Calculated properties

The zinc-zinc pair (Zn(Si)–Zn(Si)) in c-Si (net spin 2 μB at charge 0 and 1 μB at charge -1) was studied in HSE (remark: the spin is unsure), where its mass-weighted displacement ΔQ between the charge states (0/-1) equals 0.99 amu^½ Å and its largest displacement of an atom between the charge states (0/-1) equals 0.06 Å. A tungsten interstitial in baddeleyite-type HfO2 (net spin 1 μB at charge +1 and 0 μB at charge 0) was studied in DD-r²SCAN (remark: the spin is unsure), where its mass-weighted displacement ΔQ between the charge states (+1/0) equals 2.76 amu^½ Å and its largest displacement of an atom between the charge states (+1/0) equals 0.15 Å. Within HISS, the vacancy-carbon pair (V(O)–C(O)) in alpha-quartz SiO2 (P3_221) (net spin 0 μB at charge +2 and 1 μB at charge +1) (remark: an unsure charge correction) is found to have a mass-weighted displacement ΔQ between the charge states (+2/+1) of 2.35 amu^½ Å and a largest displacement of an atom between the charge states (+2/+1) of 0.23 Å. Carbon incorporated on the silicon sublattice in β-Si3N4 (net spin 1 μB at charge -1 and 0 μB at charge -2) was studied in HISS (remark: one charge is never the lowest (negative U)), where its mass-weighted displacement ΔQ between the charge states (-1/-2) equals 2.31 amu^½ Å and its largest displacement of an atom between the charge states (-1/-2) equals 0.40 Å. The vacancy-oxygen pair (V(Ga)–O(N)) in wurtzite GaN (P6_3mc) (net spin 1 μB at charge -1 and 0 μB at charge -2) was studied in r²SCAN, where its mass-weighted displacement ΔQ between the charge states (-1/-2) equals 1.43 amu^½ Å and its largest displacement of an atom between the charge states (-1/-2) equals 0.09 Å.